{"compound": "Al3As8Ga2Sc3", "space_group": "#35", "method": "PET-OMAD-S (machine-learned potential)", "modulus of rigidity (Hill average) [GPa]": 12.69, "isotropic Young's modulus in the Voigt–Reuss–Hill (VRH) scheme [GPa]": 35.68, "ν (Hill average)": 0.406, "longitudinal wave velocity of the polycrystalline aggregate [km/s]": 4.458, "polycrystalline transverse sound velocity [km/s]": 1.776, "elastic Debye temperature θD [K]": 205.9}
{"compound": "Ag4Lu", "space_group": "#87", "method": "PET-OMAD-S (machine-learned potential)", "modulus of rigidity (Hill average) [GPa]": 25.82, "isotropic Young's modulus in the Voigt–Reuss–Hill (VRH) scheme [GPa]": 70.60, "C11 [GPa]": 119.8, "C12 [GPa]": 57.88, "C13 [GPa]": 86.78, "C33 [GPa]": 94.59}
{"compound": "Mg2CuAlS4", "space_group": "I-42m", "system": "on the lattice of Mg2CuAlSe4", "method": "r2SCAN", "modulus of rigidity (Hill average) [GPa]": 21.15, "isotropic Young's modulus in the Voigt–Reuss–Hill (VRH) scheme [GPa]": 52.19, "C11 [GPa]": 54.22, "C12 [GPa]": 19.09, "C13 [GPa]": 21.36}
{"compound": "CdHg4Se2Te3", "space_group": "I-4m2", "method": "PBEsol", "modulus of rigidity (Hill average) [GPa]": 13.78, "isotropic Young's modulus in the Voigt–Reuss–Hill (VRH) scheme [GPa]": 37.51, "C11 [GPa]": 69.61, "C12 [GPa]": 26.96, "C13 [GPa]": 39.67, "C33 [GPa]": 54.36}
{"compound": "MnPtCu2", "space_group": "P4/mmm", "method": "PET-OMat-S (machine-learned potential)", "modulus of rigidity (Hill average) [GPa]": 61.79, "isotropic Young's modulus in the Voigt–Reuss–Hill (VRH) scheme [GPa]": 163.2, "C11 [GPa]": 202.6, "C12 [GPa]": 133.8, "C13 [GPa]": 123.4, "C33 [GPa]": 198.2}
{"compound": "VZnGa2", "space_group": "I-4m2", "method": "PET-MAD-S 1.6 (machine-learned potential)", "modulus of rigidity (Hill average) [GPa]": 85.06, "isotropic Young's modulus in the Voigt–Reuss–Hill (VRH) scheme [GPa]": 206.4, "C11 [GPa]": 229.0, "C12 [GPa]": 113.5, "C13 [GPa]": 46.93, "C33 [GPa]": 217.4}
{"compound": "Ru2Al2Co", "space_group": "R3m", "method": "MACE-MPA-0 (machine-learned potential)", "modulus of rigidity (Hill average) [GPa]": 83.89, "isotropic Young's modulus in the Voigt–Reuss–Hill (VRH) scheme [GPa]": 217.0, "C11 [GPa]": 302.7, "C12 [GPa]": 120.7, "C13 [GPa]": 97.66, "C33 [GPa]": 337.0}
{"compound": "Li3TeS3F", "space_group": "R3m", "method": "PBEsol", "modulus of rigidity (Hill average) [GPa]": 7.85, "isotropic Young's modulus in the Voigt–Reuss–Hill (VRH) scheme [GPa]": 21.29, "C11 [GPa]": 55.43, "C12 [GPa]": 21.69, "C13 [GPa]": 10.50, "C33 [GPa]": 35.80}
{"compound": "B3Cr2Y2", "space_group": "#12", "method": "PET-OMat-S (machine-learned potential)", "modulus of rigidity (Hill average) [GPa]": 34.16, "isotropic Young's modulus in the Voigt–Reuss–Hill (VRH) scheme [GPa]": 92.55, "ν (Hill average)": 0.355, "longitudinal wave velocity of the polycrystalline aggregate [km/s]": 5.590, "polycrystalline transverse sound velocity [km/s]": 2.651, "elastic Debye temperature θD [K]": 357.4}
{"compound": "ZrAu4", "space_group": "I4/m", "method": "PET-OMAD-S (machine-learned potential)", "modulus of rigidity (Hill average) [GPa]": 40.75, "isotropic Young's modulus in the Voigt–Reuss–Hill (VRH) scheme [GPa]": 112.2, "C11 [GPa]": 182.1, "C12 [GPa]": 136.1, "C13 [GPa]": 135.8, "C33 [GPa]": 184.8}
{"compound": "LiTaO2", "space_group": "R3m", "method": "LDA", "modulus of rigidity (Hill average) [GPa]": 98.81, "isotropic Young's modulus in the Voigt–Reuss–Hill (VRH) scheme [GPa]": 250.1, "C11 [GPa]": 503.6, "C12 [GPa]": 117.5, "C13 [GPa]": 38.27}
{"compound": "Cu12Zn3Sn", "space_group": "P4/mmm", "method": "PET-OMAD-S (machine-learned potential)", "modulus of rigidity (Hill average) [GPa]": 45.43, "isotropic Young's modulus in the Voigt–Reuss–Hill (VRH) scheme [GPa]": 122.3, "C11 [GPa]": 167.2, "C12 [GPa]": 108.8, "C13 [GPa]": 119.5, "C33 [GPa]": 160.3}